Calculated properties

compound, system, theory, remark, core-level Te 3d5/2 binding-energy shift (relative to Te bonded to 2 Si in gaseous Te(SiMe3)2) [eV]
(101)-oriented α-cristobalite SiO2 with a single-silanol surface concentration of 4.9 × 10¹⁴ cm⁻², "Te atom (in C3H9ClSbSiTe; bonded to Si and Sb) of the adsorbed product of the step O-SbCl2* + Te(SiMe3)2 → O-SbCl(Te(SiMe3))* + SiMe3Cl (earlier: SbCl3 binds at O-H and loses Cl as HCl), coverage = 0.61/nm2", PBEsol ΔSCF on r²SCAN+rVV10 geometries, "not checked against measurements; the product may have lower forms; less sure, as electrons probably drifted into a level that the hole pulls down", 0.05